harmonic transition-state theory on rev-vdW-DF2 gives the reaction Si3H8* → SiH3SiHSiH3* + H* on Si-terminated MnP-type RhSi(011) (axes b < a < c) precovered with 4.4 PF3 per nm² (in-plane cell area 1.58 nm²) (remark: this method missed its lab check on clean surfaces' barriers; it may split as it lands) a log10 of the forward rate constant in s⁻¹ (200 °C) of 5.1, a log10 of the forward rate constant in s⁻¹ (300 °C) of 6.1 and a log10 of the forward rate constant in s⁻¹ (400 °C) of 6.7.
rev-vdW-DF2 predicts that the reaction SiI2CH3* → SiICH3* + I* on Si/Ti-terminated C54-TiSi2(131) (axes a < b < c) (remark: this method missed its lab check) has an activation barrier from the adsorbed reactant of 0.02 eV.
r2SCAN meta-GGA predicts that substitutional silicon on the yttrium site in cubic Y2O3 (space group Ia-3) (Y site with 6 O ligands, mean bond length 2.28 Å, net spin moment 1 μB when the charge is +2 and 0 μB when it is +1) (remark: such barriers missed their lab check, and real ones can be far lower) has a classical capture barrier from the configuration-coordinate curves (electron capture at charge +2) of 2.36 eV.
DD-PBE0 on HSE06 geometries gives the tantalum interstitial in corundum (Al2O3) (charge +1, spin 1, about S6 symmetry, nucleus: Al with 6 O at 1.85 to 1.98 Å, 5.15 Å from the atom with the most spin, mean of 6 alike) (remark: the isotropic part lacks core polarization) an isotropic ²⁷Al hyperfine coupling a of 0.58 MHz and an axial ²⁷Al hyperfine coupling b (A∥ = a + 2b) of 0.19 MHz.